DFT results

tetragonal MgCu2GeSe4 (I-42m), uniaxially strained by +3% along [001]; DFT (r2SCAN); mean transverse strain: -1.082 %